crystal  symmetry  system  method  remark  substitutional energy [eV]
CuAu-I ordered In0.5Ga0.5As  P-4m2, no. 115  S replacing As, 1/16 substitution  DFT (PBEsol)  doubtful: it includes the strain energy of another functional's geometry  0.0
intermetallic KBi2  Fd-3m, no. 227  Sb replacing Bi, 1/16 substitution  DFT (PBE)  -  0.1